DFT results

With LDA, we obtain for ScAsS4 (P-1) a volume of 20.9 Å³ per atom.
Calculations on Ta2WCO2 (No. 38) with PBEsol yield a volume of 11.0 Å³ per atom.
With PBEsol, we obtain for TaAl2 (No. 63) a volume of 16.1 Å³ per atom.
With LDA, we obtain for SnSeTe (P-3m1) (+3% biaxial strain in the (0001) plane) a volume of 26.4 Å³ per atom.
Calculations on Cs2OsO2F4 (No. 12) with SevenNet-l3i5 (machine-learned potential) yield a volume of 20.1 Å³ per atom.
With N12, we obtain for CrNi2Ag (No. 123) (10 GPa) a volume of 11.6 Å³ per atom.
With r2SCAN, we obtain for Sb3As (No. 166) a volume of 30.0 Å³ per atom.
With SevenNet-l3i5 (machine-learned potential), we obtain for Ti2W2Co2CuPt (No. 69) (remark: doubtful: it relaxed to a cell whose proportions differ from the given one's by over 8%) a volume of 13.9 Å³ per atom.